Calculations on a neutral H atom interacting with a neutral S atom in vacuum (lowest-energy state found, ratio of the interatomic potential to the unscreened nuclear repulsion) with scalar-relativistic r2SCAN (remark: not checked against measurements) yield a Coulomb screening function at an internuclear distance of 0.25 Å of 0.292, a Coulomb screening function at an internuclear distance of 0.3 Å of 0.249, a Coulomb screening function at an internuclear distance of 0.35 Å of 0.214, a Coulomb screening function at an internuclear distance of 0.4 Å of 0.184, a Coulomb screening function at an internuclear distance of 0.45 Å of 0.157 and a Coulomb screening function at an internuclear distance of 0.5 Å of 0.131.